We ran r²SCAN+rVV10 on a 2-atom Bi cluster on Ru(0001), with a quarter layer of O in hcp hollows (2×2) (lowest form found, unreacted with the surface) (remark: this method missed its lab check; the slab's magnetism may be an artefact) and found that its average adatom–adatom binding energy per atom of the cluster, isolated-adatom reference (positive = attractive) is -0.12 eV, its energy to remove one atom from the cluster as an isolated adatom is -0.25 eV and its E<sub>b</sub> = (E<sub>slab</sub> + n E<sub>atom</sub> − E<sub>cluster</sub>/slab)/n is 3.61 eV.
When a 6-atom Rh cluster on Mo(110) (lowest form found, unreacted with the surface) is calculated with DFT (PBEsol) (remark: the same calculation in r2SCAN+rVV10 missed its lab check), the average adatom–adatom binding energy per atom of the cluster, isolated-adatom reference (positive = attractive) is 0.21 eV, the energy to remove one atom from the cluster as an isolated adatom is 0.26 eV, the excess energy per atom relative to the bulk metal is -0.32 eV, the E<sub>b</sub> = (E<sub>slab</sub> + n E<sub>atom</sub> − E<sub>cluster</sub>/slab)/n is 7.00 eV, the dissociation energy into adsorbed 4-atom and 2-atom clusters is 0.48 eV and the dissociation energy into adsorbed 3-atom and 3-atom clusters is 0.51 eV.
When a 2-atom Bi cluster on Si(111), with one H on each top Si atom (lowest form found, unreacted with the surface) is calculated with HSE06+D3(BJ)//r²SCAN+rVV10 (remark: the same calculation in r2SCAN+rVV10 missed its lab check; rests on an intact structure that is metastable against reacting with the surface), the average adatom–adatom binding energy per atom of the cluster, isolated-adatom reference (positive = attractive) is 1.09 eV and the energy to remove one atom from the cluster as an isolated adatom is 2.17 eV.
We ran HSE06+D3(BJ)//r²SCAN+rVV10 on a 4-atom Rh cluster on monolayer MoS2 (lowest form found, unreacted with the surface) (remark: the same calculation in r2SCAN+rVV10 missed its lab check) and found that its average adatom–adatom binding energy per atom of the cluster, isolated-adatom reference (positive = attractive) is 0.56 eV, its E<sub>b</sub> = (E<sub>slab</sub> + n E<sub>atom</sub> − E<sub>cluster</sub>/slab)/n is 3.28 eV and its dissociation energy into adsorbed 2-atom and 2-atom clusters is 1.20 eV.
When Rh_3 cluster on the clean Ti-terminated TiN(111) surface (putative global minimum, unreacted with the surface) is calculated with RPBE (remark: the same calculation in r2SCAN+rVV10 missed its lab check; the program warned about an electronic state; the slab's magnetism may be an artefact), the average adatom–adatom binding energy per atom of the cluster, isolated-adatom reference (positive = attractive) is 0.08 eV and the energy to remove one atom from the cluster as an isolated adatom is 0.18 eV.
We ran rev-vdW-DF2 on a cluster of 5 iridium atoms on the (101) face of α-cristobalite SiO<sub>2</sub> bearing 4.9 NH<sub>2</sub> groups per square nanometer (putative global minimum, unreacted with the surface) (remark: the same calculation in r2SCAN+rVV10 missed its lab check; may include a change of the surface itself; rests on an intact structure that is metastable against reacting with the surface; the surface is metastable, as it has a lower form) and found that its average adatom–adatom binding energy per atom of the cluster, isolated-adatom reference (positive = attractive) is 1.33 eV, its energy to remove one atom from the cluster as an isolated adatom is 1.74 eV, its excess energy per atom relative to the bulk metal is 3.16 eV and its E<sub>b</sub> = (E<sub>slab</sub> + n E<sub>atom</sub> − E<sub>cluster</sub>/slab)/n is 4.55 eV.
When graphene-supported Co_2 cluster (putative global minimum, unreacted with the surface) is calculated with rev-vdW-DF2 (remark: the same calculation in r2SCAN+rVV10 missed its lab check), the average adatom–adatom binding energy per atom of the cluster, isolated-adatom reference (positive = attractive) is 0.89 eV, the energy to remove one atom from the cluster as an isolated adatom is 1.77 eV, the excess energy per atom relative to the bulk metal is 3.13 eV and the E<sub>b</sub> = (E<sub>slab</sub> + n E<sub>atom</sub> − E<sub>cluster</sub>/slab)/n is 2.04 eV.
When a supported cluster of 4 aluminum atoms on bare β-Mo<sub>2</sub>N(001) (putative global minimum, unreacted with the surface) is calculated with r²SCAN+rVV10 (remark: this method missed its lab check; the slab's magnetism may be an artefact), the average adatom–adatom binding energy per atom of the cluster, isolated-adatom reference (positive = attractive) is 0.22 eV, the energy to remove one atom from the cluster as an isolated adatom is 0.25 eV, the excess energy per atom relative to the bulk metal is -0.55 eV, the E<sub>b</sub> = (E<sub>slab</sub> + n E<sub>atom</sub> − E<sub>cluster</sub>/slab)/n is 4.29 eV and the dissociation energy into adsorbed 2-atom and 2-atom clusters is 0.60 eV.
We ran RPBE on Ag_4 cluster on the clean W-terminated WC(0001) surface (putative global minimum, unreacted with the surface) (remark: the same calculation in r2SCAN+rVV10 missed its lab check; a larger cell may hold a lower, longer shape) and found that its average adatom–adatom binding energy per atom of the cluster, isolated-adatom reference (positive = attractive) is -0.03 eV, its energy to remove one atom from the cluster as an isolated adatom is 0.00 eV, its excess energy per atom relative to the bulk metal is -0.14 eV, its E<sub>b</sub> = (E<sub>slab</sub> + n E<sub>atom</sub> − E<sub>cluster</sub>/slab)/n is 2.15 eV and its dissociation energy into adsorbed 2-atom and 2-atom clusters is 0.19 eV.
When a 4-atom Ti cluster on bare cubic TaN(100), distorted (lowest form found, unreacted with the surface) is calculated with DFT (PBEsol) (remark: the same calculation in r2SCAN+rVV10 missed its lab check; rests on an intact structure that is metastable against reacting with the surface; a soft, vacancy-free slab, unlike the real crystal), the average adatom–adatom binding energy per atom of the cluster, isolated-adatom reference (positive = attractive) is 1.12 eV, the energy to remove one atom from the cluster as an isolated adatom is 2.14 eV, the excess energy per atom relative to the bulk metal is 0.43 eV, the E<sub>b</sub> = (E<sub>slab</sub> + n E<sub>atom</sub> − E<sub>cluster</sub>/slab)/n is 5.39 eV and the dissociation energy into adsorbed 2-atom and 2-atom clusters is 2.00 eV.
We ran r²SCAN+rVV10 on a 5-atom Mo cluster on β-Si<sub>3</sub>N<sub>4</sub>(10-10) with 4.5 NH<sub>2</sub> and 4.5 NH per nm² (putative global minimum, unreacted with the surface) (remark: this method missed its lab check; may include a change of the surface itself; rests on an intact structure that is metastable against reacting with the surface) and found that its average adatom–adatom binding energy per atom of the cluster, isolated-adatom reference (positive = attractive) is 2.38 eV and its energy to remove one atom from the cluster as an isolated adatom is 3.49 eV.
When Ru_2 on single-layer MoSe<sub>2</sub> (putative global minimum, unreacted with the surface) is calculated with r²SCAN+rVV10 (remark: this method missed its lab check; rests on an intact structure that is metastable against reacting with the surface; the flat form isn't level), the average adatom–adatom binding energy per atom of the cluster, isolated-adatom reference (positive = attractive) is 0.27 eV, the energy to remove one atom from the cluster as an isolated adatom is 0.54 eV, the excess energy per atom relative to the bulk metal is 3.95 eV and the E<sub>b</sub> = (E<sub>slab</sub> + n E<sub>atom</sub> − E<sub>cluster</sub>/slab)/n is 2.73 eV.
When a 3-atom W cluster on fluorinated α-Al2O3(0001), with 15.3 bridging F per nm² (lowest form found, unreacted with the surface) is calculated with rev-vdW-DF2 (remark: the same calculation in r2SCAN+rVV10 missed its lab check; a cluster changed between flat and heaped in this method; the flat form isn't level), the average adatom–adatom binding energy per atom of the cluster, isolated-adatom reference (positive = attractive) is 3.56 eV, the energy to remove one atom from the cluster as an isolated adatom is 5.50 eV, the excess energy per atom relative to the bulk metal is 5.02 eV and the E<sub>b</sub> = (E<sub>slab</sub> + n E<sub>atom</sub> − E<sub>cluster</sub>/slab)/n is 3.71 eV.
When a 3-atom Cu cluster on hydroxylated monoclinic HfO2(-111), with 2.3 terminal OH and 2.3 bridging OH per nm² (putative global minimum, unreacted with the surface) is calculated with rev-vdW-DF2 (remark: the same calculation in r2SCAN+rVV10 missed its lab check), the average adatom–adatom binding energy per atom of the cluster, isolated-adatom reference (positive = attractive) is 1.00 eV, the energy to remove one atom from the cluster as an isolated adatom is 0.81 eV, the excess energy per atom relative to the bulk metal is 1.54 eV and the E<sub>b</sub> = (E<sub>slab</sub> + n E<sub>atom</sub> − E<sub>cluster</sub>/slab)/n is 2.06 eV.
We ran DFT (PBEsol) on 3-atom Ta cluster on the W(110) surface (putative global minimum, unreacted with the surface) (remark: the same calculation in r2SCAN+rVV10 missed its lab check) and found that its average adatom–adatom binding energy per atom of the cluster, isolated-adatom reference (positive = attractive) is 0.45 eV, its energy to remove one atom from the cluster as an isolated adatom is 0.87 eV, its excess energy per atom relative to the bulk metal is 0.54 eV and its E<sub>b</sub> = (E<sub>slab</sub> + n E<sub>atom</sub> − E<sub>cluster</sub>/slab)/n is 8.39 eV.
We ran RPBE on a 2-atom Co cluster on Co(0001) (lowest form found, unreacted with the surface) (remark: the same calculation in r2SCAN+rVV10 missed its lab check) and found that its average adatom–adatom binding energy per atom of the cluster, isolated-adatom reference (positive = attractive) is 0.08 eV, its energy to remove one atom from the cluster as an isolated adatom is 0.16 eV, its excess energy per atom relative to the bulk metal is 0.91 eV and its E<sub>b</sub> = (E<sub>slab</sub> + n E<sub>atom</sub> − E<sub>cluster</sub>/slab)/n is 3.44 eV.
We ran DFT (PBEsol) on 2-atom In cluster on the Al(111) surface (putative global minimum, unreacted with the surface) (remark: the same calculation in r2SCAN+rVV10 missed its lab check) and found that its average adatom–adatom binding energy per atom of the cluster, isolated-adatom reference (positive = attractive) is 0.10 eV, its energy to remove one atom from the cluster as an isolated adatom is 0.20 eV and its E<sub>b</sub> = (E<sub>slab</sub> + n E<sub>atom</sub> − E<sub>cluster</sub>/slab)/n is 2.61 eV.
When 3-atom W cluster on the Cu(100) surface (putative global minimum, unreacted with the surface) is calculated with r²SCAN+rVV10 (remark: this method missed its lab check), the average adatom–adatom binding energy per atom of the cluster, isolated-adatom reference (positive = attractive) is 2.00 eV, the energy to remove one atom from the cluster as an isolated adatom is 2.97 eV, the excess energy per atom relative to the bulk metal is 2.82 eV and the E<sub>b</sub> = (E<sub>slab</sub> + n E<sub>atom</sub> − E<sub>cluster</sub>/slab)/n is 5.53 eV.
When Ta_2 on clean TaC(100) (putative global minimum, unreacted with the surface) is calculated with RPBE (remark: the same calculation in r2SCAN+rVV10 missed its lab check), the average adatom–adatom binding energy per atom of the cluster, isolated-adatom reference (positive = attractive) is 0.97 eV, the energy to remove one atom from the cluster as an isolated adatom is 1.94 eV, the excess energy per atom relative to the bulk metal is 2.02 eV and the E<sub>b</sub> = (E<sub>slab</sub> + n E<sub>atom</sub> − E<sub>cluster</sub>/slab)/n is 5.46 eV.
When Al_6 on clean GaAs(110) (putative global minimum, unreacted with the surface) is calculated with DFT (PBEsol) (remark: the same calculation in r2SCAN+rVV10 missed its lab check; the flat form isn't level), the average adatom–adatom binding energy per atom of the cluster, isolated-adatom reference (positive = attractive) is 0.62 eV, the energy to remove one atom from the cluster as an isolated adatom is 0.95 eV, the excess energy per atom relative to the bulk metal is 0.67 eV, the E<sub>b</sub> = (E<sub>slab</sub> + n E<sub>atom</sub> − E<sub>cluster</sub>/slab)/n is 3.14 eV, the dissociation energy into adsorbed 4-atom and 2-atom clusters is 1.11 eV and the dissociation energy into adsorbed 3-atom and 3-atom clusters is 1.50 eV.
When a cluster of 2 iridium atoms on a bare (10-10)-oriented wurtzite ZnO substrate (putative global minimum, unreacted with the surface) is calculated with r²SCAN+rVV10 (remark: this method missed its lab check; rests on an intact structure that is metastable against reacting with the surface), the average adatom–adatom binding energy per atom of the cluster, isolated-adatom reference (positive = attractive) is 1.31 eV, the energy to remove one atom from the cluster as an isolated adatom is 2.62 eV, the excess energy per atom relative to the bulk metal is 3.51 eV and the E<sub>b</sub> = (E<sub>slab</sub> + n E<sub>atom</sub> − E<sub>cluster</sub>/slab)/n is 4.07 eV.
We ran r²SCAN+rVV10 on a 3-atom Cu cluster on bare NiSi(010), in the setting Pnma, whose b is the shortest axis (minimum-energy geometry found, adsorbate–surface reaction allowed) (remark: this method missed its lab check; it reacts with the surface, and a lower structure may well be missing; the thin slab distorts; the surface is metastable, as it has a lower form) and found that its average adatom–adatom binding energy per atom of the cluster, isolated-adatom reference (positive = attractive) is 0.05 eV, its excess energy per atom relative to the bulk metal is -0.17 eV and its E<sub>b</sub> = (E<sub>slab</sub> + n E<sub>atom</sub> − E<sub>cluster</sub>/slab)/n is 4.31 eV.
We ran r²SCAN+rVV10 on Mn_3 on single-layer WSe<sub>2</sub> (putative global minimum, unreacted with the surface) (remark: this method missed its lab check) and found that its average adatom–adatom binding energy per atom of the cluster, isolated-adatom reference (positive = attractive) is 0.77 eV, its energy to remove one atom from the cluster as an isolated adatom is 1.42 eV and its E<sub>b</sub> = (E<sub>slab</sub> + n E<sub>atom</sub> − E<sub>cluster</sub>/slab)/n is 1.29 eV.
We ran r²SCAN+rVV10 on a 6-atom Ru cluster on monolayer 1T-HfS2 (lowest form found, unreacted with the surface) (remark: this method missed its lab check; a larger cell may hold a lower, longer shape; rests on an intact structure that is metastable against reacting with the surface; the flat form isn't level) and found that its average adatom–adatom binding energy per atom of the cluster, isolated-adatom reference (positive = attractive) is -0.01 eV, its energy to remove one atom from the cluster as an isolated adatom is -0.46 eV, its excess energy per atom relative to the bulk metal is 2.14 eV, its E<sub>b</sub> = (E<sub>slab</sub> + n E<sub>atom</sub> − E<sub>cluster</sub>/slab)/n is 4.53 eV and its dissociation energy into adsorbed 3-atom and 3-atom clusters is -0.86 eV.
When Rh3 cluster adsorbed on clean alpha-MoO<sub>3</sub>(010) (putative global minimum, unreacted with the surface) is calculated with DFT (PBEsol) (remark: the same calculation in r2SCAN+rVV10 missed its lab check), the average adatom–adatom binding energy per atom of the cluster, isolated-adatom reference (positive = attractive) is 0.41 eV, the excess energy per atom relative to the bulk metal is 2.04 eV and the E<sub>b</sub> = (E<sub>slab</sub> + n E<sub>atom</sub> − E<sub>cluster</sub>/slab)/n is 4.63 eV.
When Pd_4 on clean GaN(10-10) (putative global minimum, unreacted with the surface) is calculated with HSE06+D3(BJ)//r²SCAN+rVV10 (remark: the same calculation in r2SCAN+rVV10 missed its lab check), the average adatom–adatom binding energy per atom of the cluster, isolated-adatom reference (positive = attractive) is 0.32 eV, the E<sub>b</sub> = (E<sub>slab</sub> + n E<sub>atom</sub> − E<sub>cluster</sub>/slab)/n is 2.83 eV and the dissociation energy into adsorbed 2-atom and 2-atom clusters is 0.81 eV.